Calculated properties

## InSb3P2As2 (Cm)
PBEsol+D3(BJ) results
density of states N(E) averaged over approximately EF ± 0.2 eV: 0.295 states/eV per atom

## AuCu (Pmmn)
HSE12s results
remark: doubtful: it relaxed to a cell whose proportions differ from the given one's by over 8%
density of states N(E) averaged over approximately EF ± 0.2 eV: 0.203 states/eV per atom
avg. Fermi velocity vF: 12.54 10⁵ m/s

## Sr2RuGa (R3m), -1.5% biaxial strain in the (0001) plane
HSE results
density of states N(E) averaged over approximately EF ± 0.2 eV: 0.574 states/eV per atom
avg. Fermi velocity vF: 4.975 10⁵ m/s
strain energy per atom: 5.452 meV/atom
average in-plane stress (σxx + σyy)/2 (tensile > 0): -1.911 GPa

## PtPdNi2Si2 (P3m1)
HSE results
density of states N(E) averaged over approximately EF ± 0.2 eV: 0.279 states/eV per atom

## CaY2AlO (P4/mmm)
r²SCAN results
density of states N(E) averaged over approximately EF ± 0.2 eV: 0.402 states/eV per atom
orientationally averaged unscreened plasma frequency: 3.071 eV
unscreened plasma energy in the basal plane: 3.237 eV
Drude plasma energy ħω_p along the c axis: 2.707 eV
ρ0λ averaged over transport directions: 23.43 10⁻¹⁶ Ω m²
ρ0λ within the basal plane: 20.79 10⁻¹⁶ Ω m²

## Mo3Ag2Cu3 (Amm2), on the lattice of Mo3Rh2Cu3
HSE results
density of states N(E) averaged over approximately EF ± 0.2 eV: 0.396 states/eV per atom

## Re3Al2Si4 (C2)
GGA-PBEsol results
density of states N(E) averaged over approximately EF ± 0.2 eV: 0.288 states/eV per atom
G_VRH: 131.1 GPa
VRH Young's modulus: 330.7 GPa
νH: 0.262
longitudinal wave speed cL in a polycrystal: 6.345 km s⁻¹
S-wave velocity of the polycrystalline material: 3.605 km s⁻¹

## Ge3C (R3m), uniaxial [11-20] strain of -1.5%
GFN1-xTB (tight binding) results
density of states N(E) averaged over approximately EF ± 0.2 eV: 0.128 states/eV per atom
strain energy per atom: 0.588 meV/atom
σ (uniaxial, tension positive): -0.642 GPa

## YCu3Sb2 (P-3m1)
r²SCAN results
density of states N(E) averaged over approximately EF ± 0.2 eV: 0.094 states/eV per atom

## SrZn (Cmcm)
HSE results
density of states N(E) averaged over approximately EF ± 0.2 eV: 0.705 states/eV per atom
avg. Fermi velocity vF: 5.082 10⁵ m/s

## RuAl5 (P-62m)
HSE results
density of states N(E) averaged over approximately EF ± 0.2 eV: 0.314 states/eV per atom

## TaTiGe2Si2 (C2/m)
HSE results
density of states N(E) averaged over approximately EF ± 0.2 eV: 0.367 states/eV per atom

## TaPtAl (I4mm)
HSE03 results
density of states N(E) averaged over approximately EF ± 0.2 eV: 0.278 states/eV per atom
avg. Fermi velocity vF: 4.464 10⁵ m/s

## K6Hg3O (C2/m), P = 1 GPa
GGA-PBEsol results
density of states N(E) averaged over approximately EF ± 0.2 eV: 0.545 states/eV per atom

## Zr2Ni2Ga (Cmmm), with the lattice vectors of Ti2Ni2Ga
HSE results
density of states N(E) averaged over approximately EF ± 0.2 eV: 0.541 states/eV per atom

## AlBNAs (Pmm2), on the lattice of AlBNP
MS-B86bl results
density of states N(E) averaged over approximately EF ± 0.2 eV: 0.160 states/eV per atom
avg. Fermi velocity vF: 8.938 10⁵ m/s